one F atom on free-standing graphene with a six-atom hole (one ring) by HSE06-D3(BJ) on r²SCAN+rVV10 geometries (remark: barely checked against measurements) -> E_ads at the preferred site (vs. isolated atom, > 0 if bound) 5.29 eV, energy relative to ½ F₂, at its deepest site -4.53 eV, lowest-energy-site energy relative to adsorption on the pristine layer -4.05 eV
single Ni adatom on freestanding graphene with a four-atom hole (one C and its three neighbours) passivated by one H per rim atom (6 rim atoms), transition-state structure for through-plane migration across the sheet by r²SCAN+rVV10 -> minimum Ni–H distance 1.86 angstrom
H-passivated Si(111) surface with one H per top-layer Si, ordered monolayer of the alkene C8H3F5 (Si-H* + R-CH=CH2 → Si-CH2CH2R*, R = pentafluorophenyl), molecules packed at 3.91 per nm², 2 to a cell by optB88-vdW on rev-vdW-DF2 geometries (remark: not checked against measurements) -> average reaction energy per adsorbate (uncoated surface and gas as reference, negative = favourable) -2.04 eV
hexagonal gallium(III) nitride, pair made of In on the Ga site and Ca on the Ga site (In_{Ga}–Ca_{Ga}), net charge +1, S = 1 spin state, roughly Cs-symmetric by DD-PBE0 on HSE06 geometries -> sum of Ca atomic spin populations 0.08 electrons, sum of Ga atomic spin populations -0.04 electrons, sum of In atomic spin populations 0.00 electrons, sum of N atomic spin populations 1.96 electrons
the reaction CCHCH2CHCCHCHC* + O* → CCHCHCHCCHCHC* + OH* on Pt(111) by harmonic transition-state theory on rev-vdW-DF2 (remark: this method missed its lab check on barriers) -> log10 of the forward rate constant in s⁻¹ at 200 °C, per site at unit coverages -1.8, log10 of the forward rate constant in s⁻¹ at 300 °C, per site at unit coverages 0.9, log10 of the forward rate constant in s⁻¹ at 400 °C, per site at unit coverages 2.8, log10 k_b (s⁻¹ per site, unit coverages) at 300 °C 1.8
a 6-atom Fe cluster on bare MgO(100), lowest form found, unreacted with the surface by r²SCAN+rVV10 (remark: this method missed its lab check) -> energy gain per atom on clustering of isolated adatoms (positive if clustering is favorable) 1.21 eV, single-atom removal energy, referenced to an isolated adatom on the surface 1.72 eV, per-atom energy with the bulk metal as zero 1.97 eV, binding energy per atom relative to free atoms (positive = bound) 2.92 eV, energy required to break up into separate 3- and 3-atom clusters on the surface 4.04 eV
beta-gallium(III) oxide, pair made of Sn on the Ga site and Li on the Ga site (Sn_{Ga}–Li_{Ga}), charge +1, spin 1, on the Ga site with 4 O at a mean 1.84 Å and the Ga site with 6 O at a mean 2.00 Å, about Cs symmetry, nucleus: Ga with 6 O at 1.93 to 2.07 Å, 2.01 Å from the atom with the most spin, mean of 2 alike by HSE06 hybrid DFT (remark: the isotropic part lacks core polarization) -> ⁶⁹Ga principal hyperfine coupling constant (smallest in magnitude) -28.5 MHz, middle principal value of A(⁶⁹Ga) by magnitude -28.8 MHz, principal value of A(⁶⁹Ga) with the greatest magnitude -29.6 MHz
N DB with two Si back bonds near the Si₃N₄/Al₀.₂₅Ga₀.₇₅N interfaces on the polar faces, 4.8 Å into the amorphous Si3N4 from interface 2, the N face, (000-1), of Al0.25Ga0.75N against Si3N4, total charge 0, reaction: N-H → bare N + H on a nearby anion by r2SCAN meta-GGA (remark: one path at one site in one model; only H's modes are counted; not checked against measurements) -> change in forward barrier height due to zero-point energy, for hydrogen -0.125 eV, ΔE_ZPE‡ (forward, D) -0.088 eV, zero-point correction to the reverse barrier with hydrogen -0.142 eV, zero-point energy correction to the reverse barrier for deuterium -0.101 eV, ΔZPE of reaction for H 0.018 eV, reaction-energy shift from zero-point motion for ²H 0.012 eV
amorphous In-Ga-Zn oxide (In:Ga:Zn = 1:4:1), O atom (bonded to 2 In, 1 Ga and 1 Zn; 2.88 Å from the defect) at an O vacancy holding one H (charge -1; as H on metal; the missing O was bonded to 2 Ga and 1 Zn; nearest metals Ga at 1.5 Å, Ga at 1.5 Å, Zn at 2.1 Å, Zn at 3.5 Å and Zn at 3.6 Å) by r2SCAN meta-GGA (remark: such values missed their lab check; a learned potential made the glass; metals trap two of the electrons, and in HSE06 such forms are almost never as stable as charge +1) -> ¹⁷O quadrupole coupling constant (C_Q) 1.98 MHz, EFG tensor asymmetry 0.67
amorphous SiO₂ with 4.1 OH/nm², band of the O-H stretch of hydrogen-bonded OH bonded to Si (the 2nd highest in wavenumber of 3 such; one mode per cell) at the reacting site after the step O-H* + SiMe3(OEt) → O-SiMe2(OEt)* + CH4, cell covering 1.5 square nanometres by r²SCAN+rVV10 (remark: one small patch, and a learned potential made the glass; the product may have lower forms) -> bond length averaged over the stretching bonds 0.981 angstrom, Cartesian interatomic force constant along the bond 39.8 eV/Å², length of the H···O hydrogen bond 1.67 angstrom
Co substituting for Al at the Σ5 (210)[001] symmetric tilt grain boundary in CsCl-type NiAl, 1.36 solute atoms per nm² by DFT-LDA (remark: the functionals differ on the solute's moment) -> magnetic moment at the Co solute site 0.75 μ_B
amorphous Ta2O5 with 4.7 OH per nm², C atom (bonded to 2 O and C) of intact adsorbed acetic acid, coverage 0.79 per nm² by r²SCAN ΔSCF on r²SCAN+rVV10 geometries (remark: not checked against measurements; one small patch, and a learned potential made the glass; the surface is metastable, as it has a lower form; at best metastable, as a reacted form is lower; less sure, as electrons probably drifted into a level that the hole pulls down) -> C 1s core-electron binding energy shift (ΔCEBE) relative to C bound to 2 O and C in an isolated AcOH molecule -1.08 eV, core-hole screening contribution to the C 1s binding energy shift with respect to C bound to 2 O and another C in gaseous AcOH -1.88 eV